First-principles data

Compound  Case  Theory  Remark  Core-level C 1s binding energy (from the vacuum level of the adsorbate-free surface, calibrated to one measured line) [eV]
amorphous SiO₂ with 4.1 Si-CH₃ groups/nm²  C atom (in a molecule with no bond to the surface; bonded to 2 H, O and C; one of 4 alike) of intact adsorbed Si(OEt)4, at a coverage of 0.69/nm²  PBEsol ΔSCF on r2SCAN+rVV10 geometries  its lab check passed, but had no case like this; one small patch, and a learned potential made the glass  290.92
clean (100) surface of silicon with p(2×2) ordering of buckled dimers  C atom (bonded to H, N and C; one of 2 alike) of intact adsorbed pyridine, at a coverage of 0.85/nm²  HSE06 ΔSCF on r2SCAN+rVV10 geometries  less sure, as electrons probably drifted into a level that the hole pulls down  291.09